{"compound": "atomic Cl adsorbed on 4H-SiC(000-1), with one H on each top C atom", "system": "θ = 1.02 nm⁻²", "method": "r2SCAN+rVV10", "remark": "the gap nearly closes, so it's sensitive to the cell and method", "shortest nonbonded distance from adsorbate Cl to surface H [Å]": 2.37}
{"compound": "Si₂Cl₆ adsorbate on Si(111) with a complete Si–CH₃ termination layer", "system": "molecular adsorption, coverage 0.87 nm⁻²", "method": "r2SCAN+rVV10", "shortest nonbonded distance from adsorbate Cl to surface H [Å]": 2.93, "largest change in Si-Si bond length on adsorption [Å]": 0.030, "largest change in Si-Cl bond length on adsorption [Å]": 0.002}
{"compound": "SiH₂Cl₂/O-terminated TiN(111), O filling the next N layer, one in three O bearing H", "system": "molecular adsorption, coverage 1.08 nm⁻²", "method": "r2SCAN+rVV10", "remark": "an idealized termination", "shortest nonbonded distance from adsorbate Cl to surface H [Å]": 2.62, "largest change in Si-Cl bond length on adsorption [Å]": 0.009, "largest change in Si-H bond length on adsorption [Å]": -0.002}
{"compound": "MoCl₅ adsorbed on diamond(100)-(2×1) with one H on each dimer atom", "system": "molecular adsorption, coverage 0.99 nm⁻²", "method": "r2SCAN+rVV10", "remark": "the gap nearly closes, so it's sensitive to the cell and method", "shortest nonbonded distance from adsorbate Cl to surface H [Å]": 2.77, "largest change in Mo-Cl bond length on adsorption [Å]": 0.058}
{"compound": "hydroxylated rutile SnO₂(110) with 4.7 terminal OH and 4.7 bridging OH per nm², with SiH₂Cl₂ adsorbed", "system": "molecular adsorption, coverage 0.78 nm⁻²", "method": "r2SCAN+rVV10", "shortest nonbonded distance from adsorbate Cl to surface H [Å]": 2.75, "largest change in Si-Cl bond length on adsorption [Å]": 0.006, "largest change in Si-H bond length on adsorption [Å]": -0.005}